Simulation summary

Task: estimate the r2SCAN+rVV10 result for the reaction Si-H* + Sn(NMe2)4 → Si-Sn(NMe2)3* + HNMe2 (ligand exchange on a hydrogen-ended surface) on Si(100)-(2×1)-H with singly H-terminated dimer atoms (1.18 nm² cell) (remark: not checked against measurements).
Answer: adsorption energy prior to reaction, negative for binding -0.64 eV, reaction energy from separated reactants to separated products -0.88 eV, reaction energy at the most stable site found, from separated reactants to separated products -1.14 eV, reaction energy excluding product desorption (separated reactants to adsorbed products) -1.26 eV and desorption energy E_des (gaseous product) 0.38 eV

Q: What does transition-state theory on optB88-vdW//r2SCAN+rVV10 give for the reaction O-H* + Ru(tmm)(CO)3 → O-Ru(CO)3(tmm·H)* (Ru(tmm)(CO)3 = tricarbonyl(trimethylenemethane)ruthenium) at a full inhibitor layer of benzotriazole (bound by benzotriazole + OH* → C6H4N3* + H2O; 2.1 per nm²) on amorphous SiO2 with 4.1 OH per nm² (1.45 nm² cell, gas at 10 Pa) (remark: not checked against measurements; one patch of a glass that a learned potential made; the product can fall back, so it assumes a further step that takes 1 s; the slab has a lower form; with estimated vibrations)?
A: The log10 of the site-normalized net reaction rate in s⁻¹ at 150 °C, with competing channels neglected is -7.4, the log10 of the site-normalized net reaction rate in s⁻¹ at 250 °C, with competing channels neglected is -6.8 and the log10 of the site-normalized net reaction rate in s⁻¹ at 350 °C, with competing channels neglected is -7.8.

Task: estimate the LDA on PBEsol geometries result for randomly distributed substitutional Rh on Si sites in orthorhombic Rh2Si (Pnma) (6.2 per 100 lattice sites, or 19% of the Si sites) (remark: the perfect host distorts too).
Answer: N(EF) 0.98 states/(eV atom)

Q: What does one-shot HSE06 on r2SCAN+rVV10 orbitals and geometries give for a slab model of the orthorhombic Pca21 Hf0.5Zr0.5O2 (001) surface (free-standing, 6 cation layers) (polar axis c, Hf and Zr in alternate planes, 1×2 cell, with 1 × (F⁻ added on the positive face and O replaced by F on the negative face) per 53 Å² cell) (remark: not checked against measurements; includes the effect of the field from its faces' net charge; rough, as the bare film leaves this phase)?
A: The energy change relative to the clean slab per surface charge pair added, with HF uptake and H2O release (negative if favourable) is -0.523 eV.

Q: What does r²SCAN give for Si_Hf-In_Hf in monoclinic HfO2 (P2_1/c) (charge -1, C1 symmetry, atom: the defect's Si, with 4 O as neighbours)?
A: The on-site force constant along the stiffest axis (all other atoms fixed) is 40.5 eV/Å², the on-site force constant along the intermediate principal axis (all other atoms fixed) is 36.6 eV/Å² and the lowest eigenvalue of the single-atom Hessian (all other atoms frozen) is 28.0 eV/Å².

Task: estimate the PBEsol result for interstitial H at the coincidence interface of Al-terminated θ-CuAl2(001) with Ti(0001) (one solute atom per 1.08 nm², matched at 3:15 surface cells, rotated by 15°, Ti strained by 0.1% and -3.6%) (remark: the same calculation in r2SCAN missed its lab check; an idealized interface, with no sites tried inside the Ti; the partner has distorted; the interface was relaxed in a higher electronic state; the conductor would break within itself first).
Answer: ΔW_sep per solute atom (Rice-Wang), solute on the Ti fracture surface, negative for embrittlement -0.34 eV

Q: What does PBEsol on r2SCAN geometries give for Ga_i in a-SiBCN:H (8% H) (charge +1, mean over cells) (remark: not checked against measurements; the glass is a bond-switching model; the guest binds to a flaw of the glass in some cells; may be too low, as a lower state was found; a lower path may be missing)?
A: The Em (10 Å, from lowest-energy site) is 2.05 eV.

Q: What does r2SCAN + a Boltzmann size-effect model give for tetragonal Mg (I4/mmm) ((001) top surface, current along [100], single crystal with fully diffuse surfaces) (remark: in this method it relaxed into a higher symmetry; the lattice has imaginary phonons at 295 K in one or more functionals)?
A: The film resistivity ρ at t = 5 nm, T = 295 K is 9.99 uOhm cm, the film resistivity ρ at t = 10 nm, T = 295 K is 7.11 uOhm cm and the film resistivity ρ at t = 20 nm, T = 295 K is 5.33 uOhm cm.